restructured a-Si3N4 with NH2 and NH, one impact of a neutral 35 eV Ar atom, incident along the normal, aimed at a point 0.1 Å from the highest Si atom, on a line that passes 0.60 Å from H 0.7 Å above the top and 0.66 Å from N at the top, slab at 0 K
functional: r2SCAN molecular dynamics
remark: one trajectory, not a mean; a learned potential made the glass
largest depth attained by Ar along the inward normal from the uppermost host atom (negative above it): 0.59 Å
minimum projectile–H distance along the trajectory: 1.54 Å
minimum projectile–N distance along the trajectory: 1.68 Å
minimum projectile–Si distance along the trajectory: 1.94 Å